## elementary step Ru(acac)2(CO)2* → Ru(acac)2(CO)* + CO* on Ru(0001) with 5.0 O nm⁻² preadsorbed, 1.59 nm² cell, acac: acetylacetonate
optB88-vdW//rev-vdW-DF2 results
remark: the same calculation in rev-vdW-DF2 missed its lab check on clean surfaces' barriers; any barrier to entering the layer is left out
energy of the transition state relative to the gas-phase reactant: -2.26 eV